First-principles data

Calculations on a surface Si atom (bonded to 3 Si, and to Si of the adsorbate; 0.3 Å below the adsorbate-free surface's top heavy atom; one of 3 alike) beside the adsorbed product of the step SiCl3* → SiCl2* + Cl* (earlier: Si2Cl6 dissociates at its bond to SiCl3; SiCl3 = trichlorosilyl) on clean Si(100)-p(2×2) with buckled dimers (coverage 0.85 × 10¹⁴ cm⁻²) with r²SCAN+rVV10 (remark: the product may have lower forms) yield a smallest bond length d(Si–Si) of 2.35 Å, a largest bonded Si–Si distance of 2.42 Å and a Si–Si bond length to the adsorbate of 2.36 Å.

Calculations on a surface Si atom (bonded to 2 Si and 3 Ti, and to C of the adsorbate; level with the adsorbate-free surface's top heavy atom) beside intact adsorbed COS on pristine C54 TiSi₂(001) (coverage 0.64 × 10¹⁴ cm⁻²) with r²SCAN+rVV10 (remark: the thin slab distorts; the surface is metastable, as it has a lower form; partly dissociated, with a bond stretched by over 18%) yield a smallest bond length d(Si–Si) of 2.52 Å, a largest bonded Si–Si distance of 2.55 Å, a minimum Si–Ti bond length of 2.56 Å, a maximum Si–Ti bond length of 2.90 Å and a silicon–carbon bond distance to the adsorbate of 1.87 Å.